crystal; symmetry; case; theory; remark; result; measured
orthorhombic Al₂Co₃RhNi₂; Fmmm; -; AM05+SOC; -; "electronic DOS in a window of about ±0.4 eV centered on the Fermi energy 1.257 states/eV per atom; maximum spin magnetic moment on a single atom 1.388 Bohr magnetons; highest atom-resolved orbital moment m_L in absolute value 0.087 Bohr magnetons"; -
monoclinic RbAgTl₂BrCl₃; Pm; -; RS-DDH; -; calculated bandgap 4.57 eV; -
cubic methane; I4̄3m; under 0.5 GPa; SCC-DFTB+LJ (tight binding); -; calculated bandgap 17.78 eV; -
rhombohedral strontium carbonate; R3m; uniaxially strained by +2% along [11̄00], zero transverse strain; HSE12s; -; "calculated smallest valence-to-conduction band gap at the same k-point 6.869 eV; elastic strain energy 2.266 meV per atom; axial stress under uniaxial loading (tensile positive) 2.726 GPa"; -
orthorhombic TiMo₂Ru; Immm; -; DFT-PBEsol; without LO-TO splitting; highest Γ-point phonon frequency 285 cm^-1; -
tetragonal VAu₄; I4/m; -; AM05; not the ground state; magnetic moment per atom 0.38 μB/atom; saturation moment per atom = 0.184 μB (Ni4Mo type)
Ga2NSb; Pmc21; +1.2% uniaxial strain along [100]; HISS; -; average volume per atom 18.4 A^3/atom; -
orthorhombic gallium orthoarsenate; C222₁; constrained to the GaPO₄ lattice; AM05; -; calculated smallest valence-to-conduction band gap at the same k-point 3.349 eV; -
hexagonal YRh; P6₃/mmc; -; DFT-PBEsol; -; bulk resistivity at room temperature 17.5 μΩ-cm; -
monoclinic InSb₃STe₅; Pm; -; r2SCAN+D3(BJ)-ATM+SOC; doubtful: it includes the strain energy of another functional's geometry; enthalpy of formation -0.22 eV per atom; -
monoclinic Mg₃Zn₃GeS₈; C2/m; -; DFT-r2SCAN; doubtful; orientationally averaged effective hole mass (harmonic average) 0.801 m_e; -
Ga2PSb; R3m; +2.4% biaxial strain in the (0001) plane, other dimensions held; DFT-PBEsol; without LO-TO splitting; highest Γ-point phonon frequency 339 cm^-1; -
tetragonal InAl₂NP₂; I4̄m2; [001] axis strained uniaxially by -3%; DFT-r2SCAN; -; "elastic strain energy 3.669 meV per atom; axial stress under uniaxial loading (tensile positive) -2.098 GPa"; -
monoclinic CuCdGaTe₃; Cm; -; DFT-r2SCAN; -; lowest Γ-point phonon frequency excluding acoustic modes (imaginary reported as negative) 40.66 cm^-1; -
orthorhombic K₂ZnSe₂; Ibam; constrained to the K₂ZnTe₂ lattice; DFT-HSE06; -; calculated bandgap 2.47 eV; -
orthorhombic Rb₄SnPbAs₄; I222; -; DFT-HSE06; -; enthalpy of formation -0.41 eV per atom; -
Ca2PBr; R-3m; on the lattice of Ca2PI; DFT-PBEsol; -; "c33 44.80 GPa; c44 9.06 GPa; Poisson's ratio (Voigt–Reuss–Hill average) 0.251; longitudinal sound velocity v_l (polycrystalline) 4.084 km s⁻¹; transverse wave speed c_T in a polycrystalline solid 2.354 km s⁻¹; elastic-constant Debye temperature T_D 254.4 K"; -
Ra2ZnSeO6; Fm-3m; -; DFT-HSE06; -; electron effective mass m* 0.18 m_e; -
monoclinic ordered PtS₁.₅Se₀.₅; Pm; constrained to the Sn₂S₃Se lattice; r2SCAN+rVV10; -; "average nearest-neighbor distance ⟨d_NN⟩ 2.435 Å; average distance from the Pt site to its 6 nearest neighbors 2.452 Å"; -
orthorhombic V₅Ni; Cmmm; -; DFT-PBEsol; -; lowest Γ-point phonon frequency excluding acoustic modes (imaginary reported as negative) 146.3 cm^-1; -
triclinic AuAsS₂; P1̄; -; DFT-r2SCAN; -; "transverse wave speed c_T in a polycrystalline solid 1.353 km s⁻¹; elastic-constant Debye temperature T_D 154.0 K"; -
KAg2Sb; Fm-3m; on the lattice of KNa2Sb; DFT-r2SCAN; -; electronic DOS in a window of about ±0.2 eV centered on the Fermi energy 0.139 states/eV per atom; -
monoclinic Rb₄H₄TeS₃; Cm; -; DFT-r2SCAN; -; average volume per atom 26.2 A^3/atom; -
Y3AsSe2; C2/m; -; DFT (LDA); -; electronic DOS in a window of about ±0.4 eV centered on the Fermi energy 0.420 states/eV per atom; -